B3LYP-D4/C-PCM predicts that the third intermediate in the aqueous oxidation of the In-N bond of InCl2(H2O)-NH2 (a cluster model of InN) by Br2 (3 further explicit waters, etchant at 1 mol/L, multistep oxidation; at this point: with the bond whole and a new group other than water on the metal after the oxidant has split) has an In–N(leaving group) distance of 2.373 angstrom, a new In–Br bond length of 2.643 angstrom and a ∠(new bond, bond to LG) of 83 °.